Calculated properties

Experiment gives Al1 Na1 O4 Si1 (carnegieite) a size of the birefringence of 0.005 (at 589 nm). Experiment gives Al1 Na1 O4 Si1 (nephelite, P63) a refractive index of 1.537 (at 589 nm, single value). According to HSE06, on the structure from r2SCAN+rVV10, of the electrons alone, at long wavelengths, Al1 Na1 O4 Si1 [No. 29] has an index of refraction calculated with HSE06 of 1.513 and a HSE06 birefringence of 0.003.
According to HSE06, on the structure from r2SCAN+rVV10, of the electrons alone, at long wavelengths, B3 Be2 O24 P7 [No. 21] has an index of refraction calculated with HSE06 of 1.455 and a HSE06 birefringence of 0.009.
At the HSE06, on the structure from r2SCAN+rVV10, of the electrons alone, at long wavelengths level, F2 Li1 Na1 [No. 115] shows an index of refraction calculated with HSE06 of 1.305 and a HSE06 birefringence of 0.000.
Experimentally, KBF4 (Pnma) has a refractive index of 1.3 (avogadrite, at 589 nm) and a size of the birefringence of 0.001. At the HSE06, on the structure from r2SCAN+rVV10, of the electrons alone, at long wavelengths level, avogadrite (potassium fluoborate) shows an index of refraction calculated with HSE06 of 1.349 and a HSE06 birefringence of 0.002.
At the HSE06, on the structure from r2SCAN+rVV10, of the electrons alone, at long wavelengths level, NaGeBO4 [R3c] shows an index of refraction calculated with HSE06 of 1.520 and a HSE06 birefringence of 0.008.
At the HSE06, on the structure from r2SCAN+rVV10, of the electrons alone, at long wavelengths level, Ba1 La2 S4 [No. 122] shows an index of refraction calculated with HSE06 of 2.505 and a HSE06 birefringence of 0.026.
At the HSE06, on the structure from r2SCAN+rVV10, of the electrons alone, at long wavelengths level, B3 F12 K2 Na1 [No. 19] shows an index of refraction calculated with HSE06 of 1.286 and a HSE06 birefringence of 0.001.
At the HSE06, on the structure from r2SCAN, of the electrons alone, at long wavelengths level, Cd1 F3 Na1 [No. 161] shows an index of refraction calculated with HSE06 of 1.449 and a HSE06 birefringence of 0.003.
According to HSE06, on the structure from r2SCAN, of the electrons alone, at long wavelengths, barium imide (BaNH) [No. 107] has an index of refraction calculated with HSE06 of 2.057 and a HSE06 birefringence of 0.075.
According to HSE06, on the structure from r2SCAN, of the electrons alone, at long wavelengths, zinc tetracyanonickelate(II) (ZnNi(CN)4) [No. 66] has an index of refraction calculated with HSE06 of 1.607 and a HSE06 birefringence of 0.284.
At the HSE06, on the structure from r2SCAN, of the electrons alone level, B2 C2 Ca1 [No. 140] shows an index of refraction calculated with HSE06 of 3.268 and a HSE06 birefringence of 0.811.
At the HSE06, on the structure from r2SCAN, of the electrons alone, at long wavelengths level, cryolite-type Na3LuF6 shows an index of refraction calculated with HSE06 of 1.378 and a HSE06 birefringence of 0.010.
At the HSE06, on the structure from r2SCAN, of the electrons alone level, Sc(CN2)F [Pmmm] shows an index of refraction calculated with HSE06 of 1.828 and a HSE06 birefringence of 0.677.
According to HSE06, on the structure from r2SCAN, of the electrons alone, CaSiF6 [R-3] has an index of refraction calculated with HSE06 of 1.359 and a HSE06 birefringence of 0.004.
According to HSE06, on the structure from r2SCAN+rVV10, of the electrons alone, Rb2PtS2 [Immm] has an index of refraction calculated with HSE06 of 2.182 and a HSE06 birefringence of 0.723.
According to HSE06, on the structure from r2SCAN, of the electrons alone, at long wavelengths, RbLiGeF6 [F-43m] has an index of refraction calculated with HSE06 of 1.396 and a HSE06 birefringence of 0.000.
At the HSE06, on the structure from r2SCAN, of the electrons alone, at long wavelengths level, Ca1 Cs2 F6 Zn1 [No. 225] shows an index of refraction calculated with HSE06 of 1.533 and a HSE06 birefringence of 0.000.
At the HSE06, on the structure from vdW-DF3-opt2, of the electrons alone level, OsAsP [Pmn21] shows an index of refraction calculated with HSE06 of 3.888 and a HSE06 birefringence of 0.339.
At the HSE06, on the structure from r2SCAN, of the electrons alone, at long wavelengths level, barium hexafluorohafnate (BaHfF6) [No. 148] shows an index of refraction calculated with HSE06 of 1.519 and a HSE06 birefringence of 0.031.
According to HSE06, on the structure from r2SCAN, of the electrons alone, at long wavelengths, Bi1 Ca1 F7 Hg2 [No. 1] has an index of refraction calculated with HSE06 of 1.710 and a HSE06 birefringence of 0.249.
At the HSE06, on the structure from r2SCAN, of the electrons alone, at long wavelengths level, BeHfF6 [C2/c] shows an index of refraction calculated with HSE06 of 1.422 and a HSE06 birefringence of 0.040.
At the HSE06, on the structure from r2SCAN+rVV10, of the electrons alone, at long wavelengths level, Na1 P3 Si2 [No. 36] shows an index of refraction calculated with HSE06 of 2.887 and a HSE06 birefringence of 0.182.
According to HSE06, on the structure from r2SCAN+rVV10, of the electrons alone, at long wavelengths, Au1 P1 Si1 [No. 160] has an index of refraction calculated with HSE06 of 3.382 and a HSE06 birefringence of 0.056.
At the HSE06, on the structure from r2SCAN, of the electrons alone, at long wavelengths level, F12 Hg3 K2 Sn2 [No. 12] shows an index of refraction calculated with HSE06 of 1.688 and a HSE06 birefringence of 0.376.